{"formula": "V3O5", "sg": "P2/c", "experimental value": "bulk modulus 269 GPa (single crystal, isothermal, linear PV fit, diamond anvil cell XRD)", "xc": "r²SCAN+U+rVV10", "bulk modulus [GPa]": 215}
{"formula": "AlIn3Pd9Mn3", "sg": "Pm-3m", "xc": "r2SCAN", "bulk modulus [GPa]": 146}
{"formula": "SnNi2Gd", "sg": "P6_3/mmc", "xc": "r2SCAN", "bulk modulus [GPa]": 100}
{"formula": "CrTi5", "sg": "Cmmm", "xc": "r2SCAN", "bulk modulus [GPa]": 105}
{"formula": "Pd2Mg5", "sg": "P6_3/mmc", "xc": "r2SCAN", "bulk modulus [GPa]": 67}
{"formula": "ordered Ga0.75Al0.25P", "sg": "I-42m", "xc": "r²SCAN+rVV10", "bulk modulus [GPa]": 91}
{"formula": "ScAl3N4", "sg": "Cm", "xc": "r²SCAN+rVV10", "bulk modulus [GPa]": 189}
{"formula": "MoScO4", "sg": "C2/m", "xc": "r2SCAN", "bulk modulus [GPa]": 204}
{"formula": "SnZnLi2S4", "sg": "I-4", "xc": "r2SCAN", "bulk modulus [GPa]": 43}
{"formula": "Co2CaP2", "sg": "I4/mmm", "xc": "r2SCAN", "bulk modulus [GPa]": 100}
{"formula": "Pt5S4", "sg": "P2_1/c", "xc": "r2SCAN", "bulk modulus [GPa]": 164}
{"formula": "Ti3TaN2", "sg": "P21/m", "xc": "r2SCAN", "bulk modulus [GPa]": 227}
{"formula": "AlPd48P15", "sg": "Cm", "xc": "r2SCAN", "bulk modulus [GPa]": 156}
{"formula": "Sr4In2N", "sg": "I41/amd", "xc": "r2SCAN", "bulk modulus [GPa]": 37}
{"formula": "In5Pt2Ba", "sg": "Immm", "xc": "r2SCAN", "bulk modulus [GPa]": 68}
{"formula": "AgLaAs2", "sg": "Pbcm", "xc": "r2SCAN", "bulk modulus [GPa]": 73}